Simulation summary

WC gives ordered CdSe0.5Te0.5 [No. 115] a volume per atom of 31 Å³ per atom.
SevenNet-l3i5 (machine-learned potential) gives Al3GaO6 [R3] a volume per atom of 9 Å³ per atom.